{"compound": "Fe_4 cluster supported on a WS2 monolayer", "system": "most stable isomer lying flat on the surface", "method": "r2SCAN+rVV10", "remark": "the flat form isn't level", "smallest Fe-Fe separation within the cluster [Å]": 2.29, "shortest distance to a surface S atom [Å]": 2.21, "sum of the Bader charges of the cluster atoms [e]": 1.14, "ms of the cluster (Hirshfeld, net) [Bohr magnetons]": 12.1, "adhesion energy relative to the free cluster frozen in its supported geometry (positive = bound) [eV]": 2.74}